When a self-standing TiO2(001) film of 10 cationic layers derived from the bulk brookite structure (clean slab, indexed to a 9.2 × 5.4 × 5.1 Å bulk cell) is calculated with LDA on r²SCAN+rVV10 geometries (remark: not checked against measurements; these methods wrongly put other TiO2 phases below rutile), the energy relative to the bulk rutile (P42/mnm) phase is 174.5 meV per cation and the energy of the crystal that it was cut from relative to the bulk rutile (P42/mnm) phase is -31.7 meV per cation.